Q: What does r2SCAN meta-GGA give for a near-interface Si dangling bond with one Ge and two Si back-bonds at SiO2-covered Si0.5Ge0.5(001) strained to Si (0.8 Å into the Si0.5Ge0.5 from interface 2, total charge +1, reaction: Si-H + H on an anion → bare Si + H2) (remark: one path at one site in one model; the reactants have a lower arrangement; the same calculation in HSE06 missed its lab check)?
A: The initial state energy (E_IS) with respect to the isolated neutral DB, gaseous H2 and a hole at the Si0.5Ge0.5 valence band edge is 0.90 eV.